Computed values

Q: What does r2SCAN+rVV10 give for the reaction O-Sn(NMe2)2(OH)* + H2O → O-Sn(NMe2)(OH)2* + HNMe2 (co-reactant's ligand exchange; following O-H* + Sn(NMe2)4 → O-Sn(NMe2)3* + HNMe2 and then O-Sn(NMe2)3* + H2O → O-Sn(NMe2)2(OH)* + HNMe2; the grafted Sn is bonded to one O of the surface) on α-cristobalite SiO2(101) with 4.9 single silanols per nm² (1.63 nm² cell)?
A: The saddle-point distance R(Sn···O) of the bond formed in the reaction is 2.21 Å, the saddle-point distance R(H···O) of the bond formed in the reaction is 1.70 Å, the saddle-point distance R(H···N) of the bond formed in the reaction is 1.41 Å, the transition-state O-H bond length, shorter of the two bonds broken is 1.00 Å, the transition-state O-H bond length, longer of the two bonds broken is 1.13 Å and the TS bond length of the scissile Sn-N bond is 2.13 Å.